First-principles data

Calculations on a neutral Pu vacancy in PuRh2 in Fd-3m (24-atom cell) with AM05 yield a density of states N(E) averaged over approximately E_F ± 0.4 eV of 2.190 states/eV per atom, a spin polarization ratio near the Fermi energy of 76.69 %, a net μ_spin per cell of 31.04 μ_B and a highest spin moment of any atom of 4.875 μ_B. Calculations on the neutral hydrogen interstitial (Hᵢ) in tetragonal Ti₂NiAl in P4/mmm (32-atom cell) with hybrid DFT (HSE06) yield a density of states N(E) averaged over approximately E_F ± 0.4 eV of 0.712 states/eV per atom. Calculations on Mg substituting for In in Zr6CoIn2 in P-62m (16.7% Mg) with DFT (r2SCAN) yield a density of states N(E) averaged over approximately E_F ± 0.4 eV of 1.085 states/eV per atom. Calculations on a neutral tin vacancy defect (Vac_Sn) (5-fold site) in tetragonal Sr₂Mg₄Sn₃Bi in P4̄m2 (30-atom cell) with r²SCAN+SOC (remark: doubtful) yield a density of states N(E) averaged over approximately E_F ± 0.4 eV of 0.290 states/eV per atom. Calculations on rhenium on the aluminum site (Re_Al) in rhombohedral Ti₃AlC in R3̄m (1 in 7) with r²SCAN+SOC yield a density of states N(E) averaged over approximately E_F ± 0.4 eV of 0.563 states/eV per atom. Calculations on a neutral tellurium vacancy defect (Vac_Te) (next to 3 Ba, 2 Ca and 1 Y) in monoclinic Ba₂CaYTe₄ in P2/m (32-atom cell) with r²SCAN+SOC yield a density of states N(E) averaged over approximately E_F ± 0.4 eV of 0.369 states/eV per atom. Calculations on the neutral oxygen interstitial (Oᵢ) in hexagonal VMoIr₆ in P6̄m2 (24-atom cell) with DFT (LDA) yield a density of states N(E) averaged over approximately E_F ± 0.4 eV of 0.547 states/eV per atom. With HSE12s, we obtain for La substituting for Sr in SrCoGa5 in P4/mmm (1 in 4) a density of states N(E) averaged over approximately E_F ± 0.4 eV of 0.304 states/eV per atom.